Computed values

VMoPt4 (100) (space group No. 12), thickness t = 12.6 Å by DFT-PBE → electron work function 5.4 eV
alpha-WSi2 (101), thickness t = 14.9 Å by DFT-PBE → electron work function 5.0 eV; vs measured: WSi2 (I4/mmm): work function = 4.7 eV (300 K)
CrF2 (001) (space group No. 14), thickness t = 9.4 Å by DFT (r2SCAN) → electron work function 4.3 eV
LaRh2As2 (space group P4/nmm), (100) surface, 8.7 Å film by WC → electron work function 3.8 eV
TaWGe2Si2 (100) (space group No. 12), thickness t = 8.2 Å by DFT (r2SCAN) → electron work function 4.4 eV
NbAs (space group I41md), (100) surface, 6.9 Å film by hybrid DFT (HSE06) → electron work function 4.7 eV
RuPt (space group P-6m2), (11-20) surface, 6.8 Å film by vdW-DF-cx → electron work function 5.2 eV
hexagonal MnSb (10-10), thickness t = 7.1 Å by DFT-PBEsol → electron work function 4.7 eV
ordered Ta0.25Nb0.75 (110) (space group No. 225), thickness t = 4.6 Å by DFT-PBE → electron work function 4.4 eV
Mg2Cu2SnSb (100) (space group No. 31), thickness t = 4.3 Å by DFT-PBEsol (remark: doubtful: the k-mesh, or the interpolation on it, may be too coarse) → electron work function 4.2 eV
NbW2CrP2 (110) (space group No. 99), thickness t = 4.5 Å by DFT (r2SCAN) (remark: doubtful) → electron work function 4.6 eV
η-AuSn4 (space group Ccce), (001) surface, 9.8 Å film by PW91 → electron work function 4.2 eV